Computed values

Compound; Space group; System; Functional; Result; experiment
Cd3MgS2Se2; Cmmm, orthorhombic; -; LDA (VWN); calculated band gap 0.00 eV; -
BaZrF6; Fm-3m, cubic; -2.25% biaxial strain in the (110) plane; HSE06; "calculated smallest direct gap 9.151 eV; median energy of the optical transitions 14.88 eV; energy relative to the unstrained cell 6.265 meV/atom; mean in-plane stress, positive in tension -1.666 GPa"; -
VPt; Pm-3m, cubic; -; r²SCAN+rVV10; net moment 1.37 μB/atom; -
anatase TiO2; I4_1/amd, tetragonal; +0.75% shear strain between [001] and [110]; DD-RSH-CAM; calculated smallest direct gap 4.950 eV; unstrained TiO2 (anatase, I41/amd): smallest direct gap 3.5 eV